DFT results

[PBEsol] ordered Ga₀.₅Al₀.₅As (Cm, monoclinic): hole mass (harmonic mean over directions) = 0.184 m_e
[PBEsol] ZnMgSi₂O₆ (R3, rhombohedral), under uniaxial strain of -3.6% in the [11-20] direction, other dimensions fixed (remark: doubtful): hole mass (harmonic mean over directions) = 2.038 m_e